Computed values

According to DFT-r2SCAN, tetragonal Ti4Mn3Fe (space group P4/mmm) has a density of states within about 0.2 eV of the Fermi level of 0.938 states/eV per atom.

According to MVS, tetragonal Sc4PTe4 (space group I4/m) has a density of states within about 0.2 eV of the Fermi level of 0.454 states/eV per atom.

At the rSCAN level, chalcopyrite AgInSe2 (space group I-42d) (+2.4% uniaxial strain along [001], other dimensions held) shows a calculated band gap of 0.3 eV. In experiments on unstrained AgInSe2 (I-42d), the band gap is 1.2 eV.

According to DFT-HSE06, trigonal NaBaLaBr6 (space group P3) (-0.5% equibiaxial strain in (0001)) (remark: doubtful) has a hole mass (harmonic mean over directions) of 0.870 m_e.